{"compound": "orthorhombic Cs2CoO3", "space_group": "Cmce", "method": "r2SCAN+U shifted to the HSE06 gap", "onset of direct absorption at 1 per μm [eV]": 3.09, "theoretical onset above band gap [eV]": 0.05, "onset of direct absorption at 10 per μm [eV]": 3.10, "direct absorption at 589 nm [per μm]": 0.00, "efficiency of an ideal solar cell 0.5 μm thick by direct absorption [%]": 3.5}
{"compound": "Hg(AsF6)Cl", "space_group": "C2", "method": "r2SCAN shifted to the HSE06 gap", "onset of direct absorption at 1 per μm [eV]": 3.93, "theoretical onset above band gap [eV]": 0.24, "onset of direct absorption at 10 per μm [eV]": 4.39, "direct absorption at 589 nm [per μm]": 0.00, "efficiency of an ideal solar cell 0.5 μm thick by direct absorption [%]": 0.1}
{"compound": "C16H12N2NiO5", "space_group": "P-1", "method": "r2SCAN+rVV10 shifted to the HSE06 gap", "onset of direct absorption at 1 per μm [eV]": 4.01, "theoretical onset above band gap [eV]": 0.45, "onset of direct absorption at 10 per μm [eV]": 4.48, "direct absorption at 589 nm [per μm]": 0.00, "efficiency of an ideal solar cell 0.5 μm thick by direct absorption [%]": 0.3}
{"compound": "triclinic C12H26Cl2N2O2", "space_group": "P-1", "method": "r2SCAN+rVV10 shifted to the HSE06 gap", "onset of direct absorption at 1 per μm [eV]": 7.13, "theoretical onset above band gap [eV]": 0.05, "onset of direct absorption at 10 per μm [eV]": 7.65, "direct absorption at 589 nm [per μm]": 0.00, "efficiency of an ideal solar cell 0.5 μm thick by direct absorption [%]": 0.0}